formula  symmetry  system  theory  remark  result
gas-phase ion-pair formation e⁻ + Sc(SMe)3 → Sc(SMe)2⁺ + SMe⁻ + e⁻  -  -  CCSD(T)//ωB97X-D3(BJ)  not checked against measurements  thermodynamic energy threshold E_thr at 0 K 8.14 eV
elemental silicon (Si)  -  Au–Te complex (Au_Si–Te_Si), charge 0, spin 1/2, about Cs symmetry, nucleus: Si with 4 Si at 2.32 to 2.36 Å, 3.84 Å from the atom with the most spin, mean of 2 alike  HSE06  the isotropic part lacks core polarization  isotropic HFCC of ²⁹Si -18.6 MHz; ²⁹Si dipolar hyperfine coupling T (A∥ = a_iso + 2T) -2.61 MHz
hydroxylated α-Al2O3(0001), with 15.3 bridging OH per nm²  -  band of the bend of OH bonded to two Al (the 3rd highest in wavenumber of 3 such; one mode per cell) at the reacting site after the step O-SiMe3* + Al2Me6 → O-Al2Me5* + SiMe4 (earlier: SiMe3(NMe2) binds at O-H and loses NMe2 as HNMe2), 1.4 nm² cell  r2SCAN+rVV10  not checked against measurements; the product may have lower forms; less sure, as it couples to atoms that were held  per-cell infrared absorption intensity for light polarized normal to the surface 6.8 km/mol
non-crystalline Ga-Zn oxide of metal composition Ga:Zn = 1:1  -  Ga atom (with a share of the trapped electrons; neighbours O at 1.86, 1.87 and 1.92 Å; nearest metal Ga at 2.63 Å; 1.62 Å from the defect) at an O vacancy (charge 0; the missing O was bonded to 2 Ga and 1 Zn; nearest metals Ga at 1.5 Å, Ga at 1.6 Å, Zn at 2.3 Å, Zn at 3.3 Å and Ga at 3.6 Å)  r2SCAN  such values missed their lab check; a learned potential made the glass  ⁷¹Ga quadrupolar coupling constant C_Q 17.1 MHz; quadrupole asymmetry parameter η 0.54
4H-SiC  P63mc  As on Si's site next to Ti on Si's site, 4H polytype, charge 0, spin 1/2, on the hexagonal site of Si and the quasi-cubic site of Si, about Cs symmetry, nucleus: Si with 4 C at 1.83 to 1.90 Å, 3.11 Å from the atom with the most spin, mean of 2 alike  PBEsol on HSE06 geometries  -  integrated spin magnetization in the atom's Voronoi volume 0.009 electrons
HBr on a GaN(10-10) slab terminated by one OH per top Ga atom and one H per top N atom  -  coverage 1.01 per nm², reacted: split into Br (unbound) and H (on O), 1 Br-H bond opened  ωB97M-V//r2SCAN+rVV10  not checked against measurements; other products may be lower  E_ads for reactive adsorption from the gas phase (negative if exothermic) -0.98 eV
MeCp adsorbed on Al-terminated D023-ZrAl3(110)  -  -  rev-vdW-DF2  -  net QTAIM charge on the adsorbate -0.80 e; work function change upon adsorption at one adsorbate per 1.47 nm² -0.25 eV; wavenumber of the stiffest harmonic adsorbate mode 3119 1/cm
atomic N adsorbed on GaAs(110), with one OH on each top Ga and one H on each top As  -  coverage 0.74 per nm²  r2SCAN+rVV10  the surface is metastable, as it has a lower form; at best metastable, as a reacted form is lower in r2SCAN+rVV10; a bond of the surface opens  E_def(surface) 2.43 eV; ΔE_int of the deformed adsorbate and slab -5.58 eV; nonlocal dispersion component of E_ads -0.11 eV; change in zero-point energy upon adsorption 0.10 eV; maximum adsorbate vibrational wavenumber (harmonic approximation) 752 1/cm
unfunctionalized RuAl(110)  -  ordered monolayer of the carboxylic acid C7HF5O2 (R-COOH → RCOO* + ½ H2, R = pentafluorophenyl), 3.99 × 10¹⁴ molecules/cm², 2 per cell  rev-vdW-DF2  this kind of calculation missed its lab check; r2SCAN+rVV10's magnetism here may be an artefact; such changes were mostly too negative  WF shift vs. uncoated substrate 0.16 eV
an O vacancy near the interface of SiO2 on 4H-SiC(1-100)  -  5.5 Å into the amorphous SiO2 from interface 1, at a site bonded to 2 Si  HSE06  one site in one model  net spin polarization N↑ − N↓ in charge state +2 0.00 Bohr magnetons; d(Si–Si), shortest across the vacancy in the +2 charge state 4.26 Å
β-gallium sesquioxide  -  Al–vacancy complex (Al_Ga–V_O), mean bond lengths 2.00 Å to the 6 O neighbours of the Ga site and 2.01 Å to the 4 Ga neighbours of the O site, net magnetization 0 μB at charge +2 and 1 μB at charge +1, metastable configuration of charge +1  DD-r2SCAN  one charge is never the lowest (negative U); it has rearranged away from the named sites; the pair isn't bound at some charges; from an extrapolated curve; such barriers missed their lab check, and real ones can be far lower  classical e⁻ capture barrier (CCD curve crossing, q_initial = +2) 0.00 eV; Marcus barrier for electron capture in charge state +2 0.01 eV
V_S near the interface of amorphous SiO2 deposited on monolayer MoS2  -  1.5 Å into the monolayer MoS2 from interface 2, total charge +1, reaction: H in the S vacancy → the vacancy + H on a nearby anion  HSE06+D3(BJ) + transition-state theory with a kT/h prefactor  one path at one site in one model; may include a change elsewhere in the stack; not checked against measurements  order of magnitude, log10(k/s⁻¹), of the forward rate with zero-point vibrational energy correction at 125 °C -8.9; order of magnitude, log10(k/s⁻¹), of the forward rate with zero-point vibrational energy correction at 400 °C 0.2; log10 of the ZPE-corrected reverse rate constant in s⁻¹ at 125 °C 1.0; log10 of the ZPE-corrected reverse rate constant in s⁻¹ at 400 °C 6.1
a single Ag adatom on Pt(111) under 1.5% of biaxial tension  -  -  RPBE  the same calculation in r2SCAN+rVV10 missed its lab check on metal adatoms; the program warned about an electronic state  atomic adsorption energy with respect to the isolated atom (negative means binding) -2.161 eV
amorphous InGaZnO4 (cooled at 3 K/ps)  -  O atom (bonded to 2 Ga and 1 Zn; 2.84 Å from the defect) at an O vacancy holding one H (charge +1; as H on metal; the missing O was bonded to 1 In, 1 Ga and 1 Zn; nearest metals Ga at 1.9 Å, Zn at 1.9 Å, In at 2.2 Å, Ga at 3.5 Å and Ga at 3.5 Å)  HSE06 on r2SCAN geometries  such values missed their lab check; a learned potential made the glass  ¹⁷O NMR quadrupolar coupling parameter C_Q 5.48 MHz
monoclinic hafnium(IV) oxide  -  W–vacancy complex (W_Hf–V_O), 4-coordinate O site, mean O–Hf bond length 2.20 Å, spin-only moments 2 μB (charge 0) and 3 μB (charge -1), charge -1 in a higher-lying local minimum  HSE06  from an extrapolated curve; such barriers missed their lab check, and real ones can be far lower  classical e⁻ capture barrier (CCD curve crossing, q_initial = 0) 0.03 eV; Marcus barrier for electron capture in charge state 0 0.03 eV
gaseous AuF2  -  name: gold difluoride  G0W0@ωB97X-D3(BJ)//ωB97X-D3(BJ)  not checked against measurements  vertical ionization energy from occupied level 13 (counted from the HOMO, degenerate levels as one) 16.8 eV; vertical ionization energy from occupied level 14 (counted from the HOMO, degenerate levels as one) 17.8 eV; vertical ionization energy from occupied level 15 (counted from the HOMO, degenerate levels as one) 35.5 eV; vertical ionization energy from occupied level 16 (counted from the HOMO, degenerate levels as one) 36.1 eV